Computed values

Q: What does hybrid DFT (HSE06) give for K3Na2AuO2Te (P-4m2) (ε_biax = -2% in the (001) plane)?
A: The theoretical smallest direct gap is 2.884 eV, the hole mass (harmonic mean over directions) is 1.004 m_e, the energy relative to the unstrained cell is 3.669 meV/atom and the mean in-plane stress, positive in tension is -1.128 GPa.

Task: estimate the MACE-MPA-0 (machine-learned potential) result for ScSbLa2O6 (R3) (remark: without LO-TO splitting).
Answer: highest zone-center phonon frequency 577 cm⁻¹

Q: What does DFT (r2SCAN) give for CsLiCdSe2 (P2/m)?
A: The volume is 29.0 Å³ per atom.

Q: What does hybrid DFT (HSE06) give for SrPt4As6 (C2/c)?
A: The theoretical band gap is 0.43 eV.